Calculated properties

MgY2ScC in P4/mmm, no. 123
functional: r2SCAN-L
density of states within about 0.4 eV of the Fermi level: 0.884 states/eV per atom

ordered Rb0.8K0.2F(1 1 0) surface in I4/m, no. 87, 12.4 Å film
functional: HSE06
ionization energy: 6.84 eV

Ca3Sn in P6_3/mmc, no. 194, neutral Va_Sn center, 24-atom cell
functional: r2SCAN
density of states within about 0.4 eV of the Fermi level: 0.615 states/eV per atom

Ta3TeS in Cmcm, no. 63
functional: rev-vdW-DF2
volume: 20.9 Å³ per atom

SrMg2As2(11-20) surface in P-3m1, no. 164, 4.4 Å film
functional: r2SCAN
ionization energy: 4.44 eV

Nb3Mo5 in Im-3m
functional: HSEsol
density of states within about 0.4 eV of the Fermi level: 0.459 states/eV per atom

orthorhombic Co2Si
functional: HSE06
density of states within about 0.4 eV of the Fermi level: 0.322 states/eV per atom
spin polarisation near the Fermi level: -27.00 %
largest spin moment on one atom: 1.406 μB

orthorhombic W2C
functional: r2SCAN
density of states within about 0.4 eV of the Fermi level: 0.460 states/eV per atom

TiVC in I-4m2
functional: LDA
density of states within about 0.4 eV of the Fermi level: 0.639 states/eV per atom

MnFe3Co2 in Cmmm, no. 65
functional: HSE06
density of states within about 0.2 eV of the Fermi level: 0.214 states/eV per atom
spin polarisation near the Fermi level: -11.86 %
largest spin moment on one atom: 3.576 μB

Sn3Ge4S3Te4 in Cm, no. 8, neutral S_Te center (site 3 of 4), 42-atom cell, from the pure elements
functional: PET-OMat-S (machine-learned potential)
formation energy: -0.22 eV

Mg2LaPt in Cmcm, no. 63
functional: PBEsol
transverse speed of sound in a polycrystal: 2.123 km/s
elastic Debye temperature: 248.7 K

FeCoNi2 in P-3m1, no. 164
functional: PBEsol
lattice constant a: 2.460 Å
lattice constant c: 8.068 Å
density: 9.116 g/cm³
mean distance to the nearest neighbour: 2.457 Å
shortest distance between two atoms: 2.456 Å

Ba2MgAg3Sn4 in P-4m2, no. 115
functional: SG4
density of states within about 0.4 eV of the Fermi level: 0.431 states/eV per atom

Sc5GeSeS4 in C2/m, no. 12
functional: r2SCAN
density: 3.754 g/cm³
mean distance to the nearest neighbour: 2.619 Å
lattice constant a: 11.90 Å
lattice constant b: 5.260 Å
lattice constant c: 7.518 Å
β of the conventional cell: 108.5 °

Ti3MnCo4 in Im-3m, no. 229
functional: r2SCAN
density of states within about 0.4 eV of the Fermi level: 0.559 states/eV per atom
spin polarisation near the Fermi level: 69.66 %
largest spin moment on one atom: 3.486 μB
energy of mixing from TiCo and MnCo in the Pm-3m structure: -47.84 meV/atom

SeO3 in P6_322, no. 182
functional: HSE06
calculated band gap: 0.29 eV

Pd2AsTe in P2_1/c, no. 14
functional: PET-OMat-S (machine-learned potential)
shear modulus (Hill average): 24.61 GPa
Young's modulus (Hill average): 67.37 GPa
Poisson's ratio (Hill average): 0.369
longitudinal speed of sound in a polycrystal: 3.695 km/s
transverse speed of sound in a polycrystal: 1.686 km/s
elastic Debye temperature: 208.7 K

ZrPd2Al5 in I4/mmm, no. 139
functional: r2SCAN+D3(BJ)-ATM
calculated band gap: 0.00 eV

Hf2Ti3Rh in R-3m, no. 166, Ru_Rh center, 1 in 4
functional: PBEsol
substitution energy: 0.47 eV

orthorhombic LaYO3 in Pnma, (001) surface, 5.8 Å film
functional: HSE06
electron affinity: 1.80 eV

Sr3Cr2O8 in R-3m, no. 166
functional: r2SCAN
density of states within about 0.4 eV of the Fermi level: 0.380 states/eV per atom
spin polarisation near the Fermi level: 100 %

CaFeTeO6 in P312, no. 149, neutral Ca_i center, 27-atom cell
functional: PBEsol
net spin moment of the cell: 4 μB
largest spin moment on one atom: 1.161 μB

ordered PdTeSe0.5S0.5 in P2_1, no. 4, neutral Va_S center, 24-atom cell
functional: HSE06
calculated widest gap near the Fermi level: 0.524 eV
calculated gap between filled and empty levels: 0.524 eV